compound  space group  method  result
HfTi2S3Se3  #156  rVV10  density of states within about 0.2 eV of the Fermi energy 0.207 states/eV per atom; isotropic shear modulus μ (Hill approximation) 23.50 GPa; E_VRH 58.51 GPa; elastic stiffness constant C11 117.0 GPa; elastic stiffness constant C12 26.87 GPa; elastic stiffness constant C13 14.30 GPa
Hf4AsGeN2  #187  r2SCAN  ρ_calc 12.11 g/cm³; mean NN distance 2.391 Å; lattice constant a 3.343 Å; lattice constant c 12.60 Å; mean distance d_avg of the 12 nearest atoms from the As site 3.014 Å